Simulation summary

With DFT-r2SCAN, we obtain for La2Pt2Sb (P4/mbm) a La 5d partial density of states at the Fermi level per eV per La atom of 0.64, a La 4f partial density of states at the Fermi level per eV per La atom of 0.090, a Pt 5d partial density of states at the Fermi level per eV per Pt atom of 0.21, a Sb 5s partial density of states at the Fermi level per eV per Sb atom of 0.023 and a Sb 5p partial density of states at the Fermi level per eV per Sb atom of 0.54. With DFT-r2SCAN, we obtain for the zirconium silver gold nitride Zr₄AgAuN₂ (#38) a Zr 4d partial density of states at the Fermi level per eV per Zr atom of 0.42, an Ag 4d partial density of states at the Fermi level per eV per Ag atom of 0.034, an Au 5d partial density of states at the Fermi level per eV per Au atom of 0.050 and a N 2p partial density of states at the Fermi level per eV per N atom of 0.050. With DFT-r2SCAN, we obtain for intermetallic Ti₆NbIn₃ (#11) a Ti 3d partial density of states at the Fermi level per eV per Ti atom of 0.82, a Nb 4d partial density of states at the Fermi level per eV per Nb atom of 0.50, an In 5s partial density of states at the Fermi level per eV per In atom of 0.009 and an In 5p partial density of states at the Fermi level per eV per In atom of 0.17. With DFT-r2SCAN, we obtain for intermetallic WPt₉Al₂ (#123) a W 5d partial density of states at the Fermi level per eV per W atom of 1.56, a Pt 5d partial density of states at the Fermi level per eV per Pt atom of 0.43 and an Al 3p partial density of states at the Fermi level per eV per Al atom of 0.085. Calculations on intermetallic Y₃Ni₂Al₇ (#166) with DFT-r2SCAN yield an Y 4d partial density of states at the Fermi level per eV per Y atom of 0.78, a Ni 3d partial density of states at the Fermi level per eV per Ni atom of 0.39 and an Al 3p partial density of states at the Fermi level per eV per Al atom of 0.25. With DFT-r2SCAN, we obtain for intermetallic Pt₈Al₂₁ (#88) a Pt 5d partial density of states at the Fermi level per eV per Pt atom of 0.11 and an Al 3p partial density of states at the Fermi level per eV per Al atom of 0.16. With r2SCAN+rVV10, we obtain for La₂PS (#166) a La 5d partial density of states at the Fermi level per eV per La atom of 0.54, a La 4f partial density of states at the Fermi level per eV per La atom of 0.092, a P 3p partial density of states at the Fermi level per eV per P atom of 0.066 and a S 3p partial density of states at the Fermi level per eV per S atom of 0.054. With DFT-r2SCAN, we obtain for intermetallic CoRh₃ (#44) a Co 3d partial density of states at the Fermi level per eV per Co atom of 0.99 and a Rh 4d partial density of states at the Fermi level per eV per Rh atom of 0.96. With DFT-r2SCAN, we obtain for Y₄CSeS₂ (#10) an Y 4d partial density of states at the Fermi level per eV per Y atom of 0.47, a C 2p partial density of states at the Fermi level per eV per C atom of 0.080, a Se 4p partial density of states at the Fermi level per eV per Se atom of 0.065 and a S 3p partial density of states at the Fermi level per eV per S atom of 0.060. Calculations on the molybdenum iron gallium nitride MoFe₂GaN (#123) with DFT-r2SCAN yield a Mo 4d partial density of states at the Fermi level per eV per Mo atom of 0.43, a Fe 3d partial density of states at the Fermi level per eV per Fe atom of 0.76, a Ga 4s partial density of states at the Fermi level per eV per Ga atom of 0.010, a Ga 4p partial density of states at the Fermi level per eV per Ga atom of 0.11 and a N 2p partial density of states at the Fermi level per eV per N atom of 0.032. Calculations on intermetallic YMg₄Pd₁₅ (#123) with DFT-r2SCAN yield an Y 4d partial density of states at the Fermi level per eV per Y atom of 0.51 and a Pd 4d partial density of states at the Fermi level per eV per Pd atom of 0.90. With DFT-r2SCAN, we obtain for intermetallic Cu₂Al (#63) a Cu 3d partial density of states at the Fermi level per eV per Cu atom of 0.071 and an Al 3p partial density of states at the Fermi level per eV per Al atom of 0.30. Calculations on intermetallic CaGa₂ (#194) with DFT-r2SCAN yield a Ca 3d partial density of states at the Fermi level per eV per Ca atom of 0.11, a Ga 4s partial density of states at the Fermi level per eV per Ga atom of 0.013 and a Ga 4p partial density of states at the Fermi level per eV per Ga atom of 0.059. With DFT-r2SCAN, we obtain for Rh₅Sc₂GeB₂ (#127) a Sc 3d partial density of states at the Fermi level per eV per Sc atom of 0.16, a Rh 4d partial density of states at the Fermi level per eV per Rh atom of 0.19, a Ge 4s partial density of states at the Fermi level per eV per Ge atom of 0.056, a Ge 4p partial density of states at the Fermi level per eV per Ge atom of 0.13 and a B 2p partial density of states at the Fermi level per eV per B atom of 0.093. Calculations on intermetallic YCoSn (#189) with DFT-r2SCAN yield an Y 4d partial density of states at the Fermi level per eV per Y atom of 0.43, a Co 3d partial density of states at the Fermi level per eV per Co atom of 0.49, a Sn 5s partial density of states at the Fermi level per eV per Sn atom of 0.010 and a Sn 5p partial density of states at the Fermi level per eV per Sn atom of 0.30. With DFT-r2SCAN, we obtain for intermetallic IrPdZnIn (#216) an Ir 5d partial density of states at the Fermi level per eV per Ir atom of 0.61, a Pd 4d partial density of states at the Fermi level per eV per Pd atom of 0.36, a Zn 3d partial density of states at the Fermi level per eV per Zn atom of 0.009, an In 5s partial density of states at the Fermi level per eV per In atom of 0.049 and an In 5p partial density of states at the Fermi level per eV per In atom of 0.32. With DFT-r2SCAN, we obtain for intermetallic Hf₂Cu₄ZnAl (#164) a Hf 5d partial density of states at the Fermi level per eV per Hf atom of 0.78, a Cu 3d partial density of states at the Fermi level per eV per Cu atom of 0.095, a Zn 3d partial density of states at the Fermi level per eV per Zn atom of 0.010 and an Al 3p partial density of states at the Fermi level per eV per Al atom of 0.26. Calculations on intermetallic La₃Mg₅ (#65) with DFT-r2SCAN yield a La 5d partial density of states at the Fermi level per eV per La atom of 1.47 and a La 4f partial density of states at the Fermi level per eV per La atom of 0.12. With DFT-r2SCAN, we obtain for VW2Cr (Fm-3m) a V 3d partial density of states at the Fermi level per eV per V atom of 0.49, a W 5d partial density of states at the Fermi level per eV per W atom of 0.26 and a Cr 3d partial density of states at the Fermi level per eV per Cr atom of 0.58. Calculations on the strontium copper sulfide SrCuS₂ (#129) with DFT-r2SCAN yield a Sr 4d partial density of states at the Fermi level per eV per Sr atom of 0.029, a Cu 3d partial density of states at the Fermi level per eV per Cu atom of 0.40 and a S 3p partial density of states at the Fermi level per eV per S atom of 0.38. With DFT-r2SCAN, we obtain for Ti5ZnGa4 (P4/mmm) a Ti 3d partial density of states at the Fermi level per eV per Ti atom of 0.83, a Zn 3d partial density of states at the Fermi level per eV per Zn atom of 0.013, a Ga 4s partial density of states at the Fermi level per eV per Ga atom of 0.011 and a Ga 4p partial density of states at the Fermi level per eV per Ga atom of 0.14. With DFT-r2SCAN, we obtain for Sc₈As₄S₃ (#12) a Sc 3d partial density of states at the Fermi level per eV per Sc atom of 0.75, an As 4s partial density of states at the Fermi level per eV per As atom of 0.003, an As 4p partial density of states at the Fermi level per eV per As atom of 0.070 and a S 3p partial density of states at the Fermi level per eV per S atom of 0.059. Calculations on Hf5PtZn4 (P4/mmm) with DFT-r2SCAN yield a Hf 5d partial density of states at the Fermi level per eV per Hf atom of 0.75, a Pt 5d partial density of states at the Fermi level per eV per Pt atom of 0.43 and a Zn 3d partial density of states at the Fermi level per eV per Zn atom of 0.011. Calculations on intermetallic MgTiCuIn (#99) with DFT-r2SCAN yield a Ti 3d partial density of states at the Fermi level per eV per Ti atom of 0.95, a Cu 3d partial density of states at the Fermi level per eV per Cu atom of 0.084, an In 5s partial density of states at the Fermi level per eV per In atom of 0.063 and an In 5p partial density of states at the Fermi level per eV per In atom of 0.25. Calculations on SbSe (#44) with r2SCAN+rVV10 yield a Sb 5s partial density of states at the Fermi level per eV per Sb atom of 0.004, a Sb 5p partial density of states at the Fermi level per eV per Sb atom of 0.033 and a Se 4p partial density of states at the Fermi level per eV per Se atom of 0.026. With DFT-r2SCAN, we obtain for YCoC2 (Cc) an Y 4d partial density of states at the Fermi level per eV per Y atom of 0.17, a Co 3d partial density of states at the Fermi level per eV per Co atom of 0.40 and a C 2p partial density of states at the Fermi level per eV per C atom of 0.074. With DFT-r2SCAN, we obtain for intermetallic TaVCo₂ (#123) a Ta 5d partial density of states at the Fermi level per eV per Ta atom of 0.56, a V 3d partial density of states at the Fermi level per eV per V atom of 0.70 and a Co 3d partial density of states at the Fermi level per eV per Co atom of 0.17. Calculations on intermetallic ZrPdPtZn (#216) with DFT-r2SCAN yield a Zr 4d partial density of states at the Fermi level per eV per Zr atom of 0.85, a Pd 4d partial density of states at the Fermi level per eV per Pd atom of 0.27, a Pt 5d partial density of states at the Fermi level per eV per Pt atom of 0.33 and a Zn 3d partial density of states at the Fermi level per eV per Zn atom of 0.007. With r2SCAN+rVV10, we obtain for intermetallic Ba₃Pt₂Bi₄ (#12) a Ba 5d partial density of states at the Fermi level per eV per Ba atom of 0.16, a Pt 5d partial density of states at the Fermi level per eV per Pt atom of 0.17, a Bi 6s partial density of states at the Fermi level per eV per Bi atom of 0.013 and a Bi 6p partial density of states at the Fermi level per eV per Bi atom of 0.28. With DFT-r2SCAN, we obtain for the calcium ruthenium phosphide CaRu₄P₃ (#123) a Ca 3d partial density of states at the Fermi level per eV per Ca atom of 0.22, a Ru 4d partial density of states at the Fermi level per eV per Ru atom of 1.02 and a P 3p partial density of states at the Fermi level per eV per P atom of 0.14. With DFT-r2SCAN, we obtain for the potassium barium actinium fluoride K₂BaAcF₈ (#119) a Ba 5d partial density of states at the Fermi level per eV per Ba atom of 0.019, an Ac 6d partial density of states at the Fermi level per eV per Ac atom of 0.007, an Ac 5f partial density of states at the Fermi level per eV per Ac atom of 0.11 and a F 2p partial density of states at the Fermi level per eV per F atom of 1.85. Calculations on the barium chromium cobalt phosphide BaCrCoP₂ (#119) with DFT-r2SCAN yield a Ba 5d partial density of states at the Fermi level per eV per Ba atom of 0.11, a Cr 3d partial density of states at the Fermi level per eV per Cr atom of 0.46, a Co 3d partial density of states at the Fermi level per eV per Co atom of 0.98 and a P 3p partial density of states at the Fermi level per eV per P atom of 0.18.